First-principles data

Within ωB97M-V//ωB97X-D3(BJ), the gas-phase dissociation Zr(OMe)4(NHMe2)⁺ (in loosely held pieces) → Zr(OMe)3(NHMe2)⁺ + OCH3 (remark: not checked against measurements; DFT may falsely share the charge between the ion's pieces) is found to have a dissociation energy at 0 K of 1.19 eV.
Within ωB97M-V//ωB97X-D3(BJ), loss of CO⁺ from gaseous Co(CF<sub>3</sub>)(CO)<sub>4</sub>⁺ to leave neutral Co(CF<sub>3</sub>)(CO)<sub>3</sub> (remark: not checked against measurements; the double hybrid and the other functionals disagree; a ground state's spin is unsure) is found to have a dissociation energy at 0 K of 7.50 eV.
the gas-phase dissociation MoCl3(NCMe)2⁻ (in loosely held pieces) → MoCl2(NCMe)2⁻ (rearranged) + Cl (NCMe: acetonitrile) was studied in ωB97M-V//ωB97X-D3(BJ) (remark: not checked against measurements; a ground state's spin is unsure; the ion may have a lower form), where its dissociation energy at 0 K equals 3.56 eV.
the gas-phase dissociation SnF(hmds)⁺ → SnF + hmds⁺ (rearranged) (hmds: bis(trimethylsilyl)amido) was studied in ωB97M-V//ωB97X-D3(BJ) (remark: not checked against measurements), where its dissociation energy at 0 K equals 1.06 eV.
the gas-phase dissociation WF6(thf)⁻ (in loosely held pieces) → WF6⁻ + THF (thf: tetrahydrofuran) was studied in ωB97M-V//ωB97X-D3(BJ) (remark: not checked against measurements), where its dissociation energy at 0 K equals 0.31 eV.
the gas-phase dissociation GaMe(SMe)⁺ → GaMe + SMe⁺ (rearranged) was studied in ωB97M-V//ωB97X-D3(BJ) (remark: not checked against measurements), where its dissociation energy at 0 K equals 3.23 eV.
the gas-phase dissociation Cu(nacnac)(CNMe)⁻ → Cu(nacnac) + CNMe⁻ (as loosely held pieces) (CNMe: methyl isocyanide, nacnac: N,N'-dimethyl-2,4-pentanediiminato) was studied in ωB97M-V//ωB97X-D3(BJ) (remark: not checked against measurements; the ion is at best metastable; a dipole-bound anion wouldn't show in this basis), where its dissociation energy at 0 K equals 1.43 eV.
the gas-phase dissociation Zr(vinyl)(NMe2)3⁻ → Zr(vinyl)(NMe2)2 + NMe2⁻ was studied in ωB97M-V//ωB97X-D3(BJ) (remark: not checked against measurements; the ion is at best metastable), where its dissociation energy at 0 K equals 3.19 eV.